DFT results

When the reaction CH3C* → CH3* + C* on Al/Co-terminated CoAl(110) is calculated with harmonic transition-state theory on optB88-vdW//rev-vdW-DF2 (remark: the same calculation in rev-vdW-DF2 missed its lab check on barriers), the base-10 logarithm of the forward reaction rate constant in s⁻¹ at 200 °C is -4.2, the base-10 logarithm of the forward reaction rate constant in s⁻¹ at 300 °C is -1.2 and the base-10 logarithm of the forward reaction rate constant in s⁻¹ at 400 °C is 0.9.